Simulation summary

Q: What does r²SCAN on HSE06 geometries give for the W_Hf–Ba_Hf pair in monoclinic HfO2 in No. 14 (charge +1, spin 1/2, about C1 symmetry, nucleus: O with 1 O at 2.03 Å and 4 Hf at 2.15 to 2.79 Å, with the most spin) (remark: a lower, rearranged state exists)?
A: The electric quadrupole interaction constant eQV_zz/h of O-17 is -7.01 MHz and the atomic spin population (Voronoi partitioning) is 0.523 electrons.